DFT results

Formula & Space group & observed & Theory & Remark & Heat of formation [eV per atom] \\
\hline
O2PSeTi4 & #187 & - & TPSS & doubtful: it includes the strain energy of another functional's geometry & -1.73 \\
PbBeSnTe3 & Imm2 & - & PBEsol & - & -0.11 \\
AlGaNa2Se4 & #121 & - & PBEsol & - & -0.92 \\
CrMoRuZr & #99 & - & rev-vdW-DF2 & doubtful: it includes the strain energy of another functional's geometry & -0.07 \\
Hf2HgPt2Zn & #12 & - & SevenNet-l3i5 (machine-learned potential) & - & -0.76 \\
HfN6Ti2Zr3 & #164 & - & vdW-DF-cx & doubtful: it includes the strain energy of another functional's geometry & -2.17 \\
AlAsO4 (aluminum arsenate) & #216 & AlAsO4 (P3121): formation enthalpy -1431.1 kJ/mol, or -2.4721 eV/atom (298.15 K) & OFR2 & - & -1.87 \\
AlGaN3Sc & #107 & - & PET-OMat-S (machine-learned potential) & - & -1.01 \\
Ag4KNb2S8Tl & #6 & - & vdW-DF-C09 & doubtful: it includes the strain energy of another functional's geometry & -0.75 \\
Hg3S2Se & #157 & - & PBEsol & - & -0.20 \\
Al3Cu2Sr & #191 & - & HSE06 & - & -0.30 \\
6H-Ba3O9SrTa2 & - & - & MACE-MPA-0 (machine-learned potential) & - & -3.15 \\
AlGaPbSe4 & #125 & - & PET-MAD-S 1.6 (machine-learned potential) & - & -0.82 \\
BiF5Sr & #15 & - & LDA & doubtful: it includes the strain energy of another functional's geometry & -3.28 \\
Au2MgMn2Sn & #44 & - & N12 & not the ground state; doubtful: it relaxed to a cell whose proportions differ from the given one's by over 8% & 0.09 \\
MgOSrTe & #186 & - & vdW-DF2 & - & -2.18 \\